DFT results

amorphous silicon nitride with 20 at.% incorporated H (SiN:H, simulated as Si<sub>44</sub>N<sub>62</sub>H<sub>26</sub>), reaction Si-N + NH3 → Si-NH2 + H-N of one molecule with one Si-N bond, representative scissile bond of 1.72 Å, attacked Si center 4-fold coordinated by N, departing N 3-fold by Si, angled 123° and 147° from that bond / r²SCAN+rVV10 (remark: the glass is a bond-switching model; other bonds change too; the attacked bond doesn't fully break) / zero-point correction to the transition-state energy (relative to the free gas and the empty glass) 0.07 eV / zero-point correction to the reaction energy (from the free gas and the empty glass) 0.17 eV
Ru(0001) + 1.0 F nm⁻² (terrace), etch step *RuOF + *F → RuOF2(g) (the Ru is an adatom, and takes F from the terrace), 1.01 nm² slab cell / r²SCAN+rVV10 (remark: not checked against measurements) / activation barrier 0.43 eV / reverse barrier (from the adsorbed products) 0.28 eV
aqueous oxidation of the Si-H bond of Si(SiH3)3-H (a cluster model of silicon) by H2O2 with F⁻, 3 additional explicit water molecules, 1 M preassociated etchant, stepwise oxidation / r²SCAN-D4/SMD//B3LYP-D4 (remark: this method missed its lab check) / Gibbs energy of the reactant complex relative to the separated reactants (25 °C) 26.9 kJ/mol / Gibbs energy of the first transition state relative to the separated reactants (Si-F forms, 25 °C) 75.2 kJ/mol / Gibbs energy of the intermediate relative to the separated reactants (adduct, 25 °C) 55.8 kJ/mol / Gibbs energy of the second transition state relative to the separated reactants (H-O forms, Si-H breaks, O-O breaks and H transfer, 25 °C) 85.1 kJ/mol / Gibbs energy of the product complex relative to the separated reactants (25 °C) -378.6 kJ/mol
breakup of the free negative ion BH<sub>2</sub>⁻ into BH and H⁻ fragments / ωB97M-V//ωB97X-D3(BJ) (remark: not checked against measurements; a ground state's spin is unsure) / dissociation energy at 0 K 2.97 eV
gas-phase dissociative ionization e⁻ + SnCpCl3 → SnCpCl2 + Cl⁺ + 2 e⁻ / PBE0-D3(BJ)//ωB97X-D3(BJ) (remark: not checked against measurements) / thermochemical threshold energy at 0 K 16.50 eV
reduced-density amorphous InGaZnO<sub>4</sub> (ρ = 5.24 g cm⁻³), Zn atom (neighbours O at 1.94 and 1.96 Å; H at 1.75 Å; nearest metal Ga at 2.56 Å; 1.34 Å from the defect) at an O vacancy holding one H (charge -1; as H on metal; the missing O was bonded to 1 Ga and 2 Zn; nearest metals Zn at 1.3 Å, Zn at 1.6 Å, Ga at 1.7 Å, In at 3.1 Å and Zn at 3.5 Å) / r²SCAN (remark: not checked against measurements; a learned potential made the glass; metals trap two of the electrons, and in HSE06 such forms are almost never as stable as charge +1; without the cell's charged background, about 0.2 eV higher per unit of positive charge; with the core hole its sign may differ) / initial-state Zn 1s binding-energy shift (relative to its element's mean in the defect-free film) 0.84 eV / initial-state Zn 1s binding-energy shift (relative to the same atom without the defect) 0.92 eV
TiAl (space group No. 123), hydrogen trapped by the aluminum vacancy / RPBE on rescaled r²SCAN geometries (remark: not checked against measurements; run without spin, though r2SCAN would give the crystal moments) / log10 of the vacancies per host atom needed to trap half of the H (100 °C) -9.1 / log10 of the vacancies per host atom needed to trap half of the H (400 °C) -5.3 / log10 of the vacancies per host atom needed to trap half of the H (800 °C) -3.5
Σ5 (210)[001] symmetric tilt grain boundary in C11b MoSi2 / PBEsol + Landauer transport (remark: the same calculation in r2SCAN missed its lab check on pure metals' clean boundaries; sensitive to the cell, as the crystal has few channels) / specific resistance 6.61 fΩ m² / mean electron reflection probability 44.4 % / Landauer conductance per area 0.06725 ×10¹⁵ S/m²
activated complex through which SiBr4 and AlCl3 exchange ligands in the gas phase to form SiBr3Cl and AlBrCl2, singlet pathway / ωB97X-D3(BJ) / magnitude of the imaginary frequency 72 cm-1 / total Hirshfeld charge on the first reactant's atoms 0.07 e
Al-substituted SiGe (F-43m, Ge-site dopant fraction 6.25%, dopant concentration 1.5×10²¹ cm⁻³), ordered alloy, periodic dopants in charge state q = 0, undoped lattice parameters from r2SCAN, w/o SOC / r²SCAN (remark: not checked against measurements) / band velocity relative to the undoped band's (corrected for the array's band folding, at the Fermi surface) 0.98 / spectral weight kept by the unfolded band (at the Fermi surface) 84 % / share of the band on Al (at the Fermi surface) 4.9 % / share of the band on the replaced atom before doping (at the Fermi surface) 3.7 %
SiMe3(OH) adsorbed on fluorinated monoclinic HfO2(-111), with 18.3 F per nm², molecularly adsorbed at 0.76 per nm² / r²SCAN+rVV10 (remark: the surface is metastable, as it has a lower form; a bond of the surface opens) / net Bader charge on the adsorbate 0.11 e / vacuum level shift on adsorption -0.73 eV
Mo(110), with half a layer of O in threefold hollows (2×1), C atom (bonded to 3 H and N; C-N 1.45 Å) of intact adsorbed HfCp(NMe2)3, coverage 0.89 per nm² / PBEsol ΔSCF on r²SCAN+rVV10 geometries (remark: not checked against measurements; at best metastable, as a reacted form is lower; the hole is probably overscreened in this small cell) / core-level C 1s binding-energy shift (relative to C bonded to 3 H and N in gaseous HfCp(NMe2)3, after adding the adsorbate-free surface's work function) -0.34 eV
TiN(001)/amorphous HfO<sub>2</sub>/TiN(001) with an excess of 5.2 O atoms nm⁻², Hf atom (bonded to 5 O at 1.88 to 2.15 Å; bonded to the added O; 3.4 Å into the amorphous HfO2 from the electrode's outer plane) at interstitial O (4.3 Å into the amorphous HfO2 from the electrode's outer plane) in a stack / PBEsol ΔSCF on r²SCAN geometries (remark: atoms' shifts narrowly missed their lab check; one small model of the interface; the stack has a lower, rebuilt form; includes a wider rearrangement of the stack; atoms move off their sites; the oxide's binding energies are probably too high) / difference of the Hf 4f binding energy from that of gaseous HfF4 (the solid's counted from the Fermi level, and the gas's from the vacuum level) -9.35 eV
RuCp2 adsorbed on bare C54-TiSi2(001), molecularly adsorbed at 0.64 per nm² / r²SCAN+rVV10 (remark: partly dissociated, with a bond stretched by over 18%; the thin slab distorts; the surface is metastable, as it has a lower form) / deformation energy of the surface 0.25 eV / deformation energy of the adsorbate 5.11 eV / interaction energy of the deformed adsorbate and surface -7.60 eV / nonlocal dispersion term of the adsorption energy -0.71 eV
CH3NCC(CH2)O on Ni-terminated δ-Ni2Si(100), axes b < a < c / optB88-vdW//rev-vdW-DF2 (remark: the same calculation in rev-vdW-DF2 missed its lab check) / formation energy (against CH4(g), H2O(g), NH3(g) and H2(g)) 4.69 eV
amorphous In-Zn-O with In:Zn = 1:1, O atom (bonded to 1 In and 3 Zn; 3.78 Å from the defect) at an O vacancy holding two H (charge +2; as one H on metal and a hydroxyl; the missing O was bonded to 4 In; nearest metals In at 1.9 Å, In at 2.2 Å, In at 2.3 Å, In at 2.3 Å and Zn at 3.5 Å) / r²SCAN (remark: not checked against measurements; a learned potential made the glass; without the cell's charged background, about 0.2 eV higher per unit of positive charge; with the core hole its sign may differ) / initial-state O 1s binding-energy shift (relative to its element's mean in the defect-free film) -0.16 eV / initial-state O 1s binding-energy shift (relative to the same atom without the defect) 0.26 eV
gas-phase reaction YCl3 → YCl2 + Cl / a collision-limit estimate on CCSD(T)//PBE0-D3(BJ) (remark: not checked against measurements) / log10 of an upper bound on the high-pressure rate constant in s⁻¹ (200 °C) -39.4 / log10 of an upper bound on the high-pressure rate constant in s⁻¹ (300 °C) -29.5 / log10 of an upper bound on the high-pressure rate constant in s⁻¹ (400 °C) -22.6
amorphous In-Ga-Zn oxide (In:Ga:Zn = 1:1:4), In atom (neighbours O at 2.15, 2.18, 2.19, 2.26 and 2.43 Å; H at 1.77 Å; nearest metal Zn at 3.10 Å; 1.77 Å from the defect) at interstitial H (charge -1; as H on metal; nearest metals In at 1.8 Å, Ga at 2.4 Å, Zn at 2.6 Å, Zn at 2.7 Å and Ga at 3.3 Å) / LAK on r²SCAN geometries (remark: such values missed their lab check, which had only other elements; a learned potential made the glass; usually not the lowest form at this charge) / quadrupole coupling C_Q of ¹¹⁵In -329 MHz / field-gradient asymmetry η 0.57
amorphous In-Ga-Zn oxide (In:Ga:Zn = 3:1:1), O atom (bonded to 2 In and 1 Ga at 1.83 to 2.17 Å), defect-free, quenched sample 4 / LAK on r²SCAN geometries (remark: such values missed their lab check; a learned potential made the glass) / quadrupole coupling C_Q of ¹⁷O 3.27 MHz
SiF<sub>4</sub> on the clean rutile TiO<sub>2</sub>(110) surface, molecularly adsorbed at 0.87 per nm² / r²SCAN+rVV10 (remark: not checked against measurements; depends on the slab's thickness; at best metastable, as a reacted form is lower in r2SCAN+rVV10) / adsorption energy (negative if bound) -0.71 eV
amorphous In-Ga-Zn oxide (In:Ga:Zn = 3:2:1), 36 In atoms, defect-free, quenched sample 2 / HSE06 on r²SCAN geometries (remark: such values missed their lab check, which had only other elements; a learned potential made the glass) / mean size of the quadrupole coupling C_Q of ¹¹⁵In (over all) 224 MHz / mean size of the quadrupole coupling C_Q of ¹¹⁵In (over the 16 bonded to 5 O) 222 MHz / mean size of the quadrupole coupling C_Q of ¹¹⁵In (over the 18 bonded to 6 O) 217 MHz
amorphous Al<sub>2</sub>O<sub>3</sub> with 7.2 OH per 100 Å² of surface, reaction [C2H2N3]* + Mo(CO)6 → [C2H2N3]Mo(CO)5* + CO at a full inhibitor layer of 1,2,4-triazole (bound by triazole + OH* → C2H2N3* + H2O; 2.7 per nm²), at a gas pressure of 10 Pa, in a 1.11 nm² simulation cell / transition-state theory on rev-vdW-DF2//r²SCAN+rVV10 (remark: not checked against measurements; an unconfirmed saddle; one patch of a glass that a learned potential made; the slab has a lower form; with estimated vibrations) / log10 of the net rate per site in s⁻¹, ignoring competing reactions (150 °C) -12.3 / log10 of the net rate per site in s⁻¹, ignoring competing reactions (250 °C) -9.9 / log10 of the net rate per site in s⁻¹, ignoring competing reactions (350 °C) -8.3
clean Ir(111) surface, surface Ir atom (bonded to 9 Ir, and to O of the adsorbate; level with the adsorbate-free surface's top heavy atom) beside reacted SOCl2 (split into OS (on Ir) and 2 × Cl (on Ir)), at a coverage of 0.98/nm² / PBEsol ΔSCF on r²SCAN+rVV10 geometries (remark: other products may be lower) / core-level Ir 4f7/2 binding energy (from the Fermi level, calibrated to one measured line) 60.68 eV / core-level Ir 4f7/2 binding-energy shift (relative to the substrate's own line) -0.13 eV
Al<sub>6</sub>Re (space group No. 63), substitutional Al on the Re sublattice paired with a single Re vacancy / r²SCAN (remark: this method missed its lab check on diffusion in compounds) / effective formation energy (stoichiometric crystal at 300 °C) 2.35 eV
tetragonal P42/nmc Hf<sub>0.5</sub>Zr<sub>0.5</sub>O<sub>2</sub> co-doped with Gd on 3.12% of cation sites and F on 1.56% of anion sites, 0 GPa, Zr<sub>16</sub>Hf<sub>15</sub>GdO<sub>63</sub>F quasirandom supercell, single configuration / GGA-PBEsol (remark: not checked against measurements; 4f levels left out) / theoretical band gap (counting any defect levels) 4.2 eV
bare RuAl(110) surface, F atom (in C4F3; bonded to C; F-C 1.31 Å; one of 2 alike) of reacted hexafluorobutadiene (split into 3 × F (on Al and Ru) and C4F3 (on Al and Ru)), at a coverage of 1.00/nm² / r²SCAN ΔSCF on r²SCAN+rVV10 geometries (remark: its lab check passed, but had no case like this; other products may be lower) / core-level F 1s binding energy (from the Fermi level, calibrated to one measured line) 687.48 eV
the fcc Rh(111) / about 10 Å of melt-quenched W2C / fcc Rh(111) junction, the lowest in energy of 3 small samples, listed from the bottom up, close-packed rows parallel, the two leads aligned / r²SCAN (remark: this method missed its lab check; a learned potential made the glass; it has moments that may be an artifact) / rigid work of separation (at the weakest rigid cut) 3.69 J/m² / relaxed work of separation (at the weakest rigid cut) 3.13 J/m² / rigid work of separation (between the lower Rh and the W2C) 5.50 J/m² / rigid work of separation (between the W2C and the upper Rh) 5.30 J/m²
Si–O bond cleavage in Si(OSiH<sub>3</sub>)<sub>2</sub>(OH)-OH (a cluster model of SiO<sub>2</sub>) by HF<sub>2</sub>⁻ in aqueous solution, 3 additional explicit H₂O, etchant at 1 mol L⁻¹, associative reaction path / DLPNO-CCSD(T)/CBS//B3LYP-D4 plus ωB97M-V/SMD solvation (remark: this method missed its lab check) / Gibbs energy barrier at 25 °C (largest rise from the reactants or any minimum reached first) 56.7 kJ/mol / log10 of the Eyring rate per bond in s⁻¹ (25 °C, 1 mol/L of etchant) 2.9
amorphous In-Ga-O with In:Ga = 1:1, Ga atom (bonded to 4 O at 1.83 to 1.86 Å), melt-quench model no. 1, without defects / r²SCAN (remark: such values missed their lab check; a learned potential made the glass; the sign means little, as η is near 1) / quadrupole coupling C_Q of ⁷¹Ga 17.4 MHz / field-gradient asymmetry η 0.99
gas-phase dissociation MoCp(allyl)(CO)⁺ → Mo(allyl)(CO)⁺ + Cp / ωB97M-V//ωB97X-D3(BJ) (remark: not checked against measurements; a ground state's spin is unsure) / dissociation energy at 0 K 4.68 eV
bare Cu(111), reaction CH3O3S* → CH3O2S* + O* at a full inhibitor layer of methanesulfonic acid (bound by MeSO3H → CH3SO3* + ½ H2; 5.4 per nm²), 1.48 nm² cell / transition-state theory on optB88-vdW//r²SCAN+rVV10 (remark: r2SCAN+rVV10 missed its lab check on layers' densities and losses; faster ways of decomposing weren't searched; other bonds change too; the initial surface has a lower form; the product can fall back, so it assumes a further step that takes 1 s; the products may lie far above their lowest places) / log10 of the net rate per site in s⁻¹, ignoring competing reactions (150 °C) -7.7 / log10 of the net rate per site in s⁻¹, ignoring competing reactions (250 °C) -6.2 / log10 of the net rate per site in s⁻¹, ignoring competing reactions (350 °C) -5.2 / log10 of the net rate per site in s⁻¹, ignoring competing reactions (450 °C) -4.5
a-InGaZnO (In:Ga:Zn = 10:1:1), O atom (of a hydroxyl; neighbours In at 2.08 Å (which has 5 O), In at 2.12 Å (5 O); H at 1.008 Å; 1.01 Å from the defect) at interstitial H (charge -1; as a hydroxyl; nearest metals In at 2.6 Å, In at 2.6 Å, In at 2.8 Å, In at 2.9 Å and In at 3.0 Å) / r²SCAN (remark: not checked against measurements; a learned potential made the glass; it may ionize in a larger cell; metals trap two of the electrons, and in HSE06 such forms are almost never as stable as charge +1; includes a lasting rearrangement of the glass; without the cell's charged background, about 0.2 eV higher per unit of positive charge; with the core hole its sign may differ) / initial-state O 1s binding-energy shift (relative to its element's mean in the defect-free film) 0.34 eV / initial-state O 1s binding-energy shift (relative to the same atom without the defect) 0.32 eV